We ran r2SCAN+rVV10 on CuGaCl4 (P-42c) (remark: without LO-TO splitting) and found that its top zone-centre optical mode is 387 cm^-1. We ran r2SCAN on double perovskite Sr2SmTaO6 (remark: without LO-TO splitting) and found that its top zone-centre optical mode is 789 cm^-1. When Y2O2Se (P-3m1) is calculated with r2SCAN (remark: without LO-TO splitting), the top zone-centre optical mode is 464 cm^-1. When TaO2I (Imm2) is calculated with r2SCAN+rVV10 (remark: without LO-TO splitting), the top zone-centre optical mode is 737 cm^-1.